First-principles data

Formula	Theory	Remark	D(0 K) [eV]
the gas-phase dissociation WCl5(NHMe2)⁻ → WCl4(NHMe2) + Cl⁻	ωB97M-V//ωB97X-D3(BJ)	not checked against measurements	2.37
gas-phase dissociation In(allyl)2⁻ → In(allyl) + allyl⁻	ωB97M-V//ωB97X-D3(BJ)	not checked against measurements; a structure keeps a stray imaginary mode	1.67
gas-phase dissociation RhCp(NH3)⁻ (rearranged) → RhCp⁻ + NH3	ωB97M-V//ωB97X-D3(BJ)	not checked against measurements; the ion is at best metastable; a dipole-bound anion wouldn't show in this basis	0.46
gas-phase dissociation BH(OEt)⁺ → BH + OEt⁺ (rearranged)	ωB97M-V//ωB97X-D3(BJ)	not checked against measurements	5.24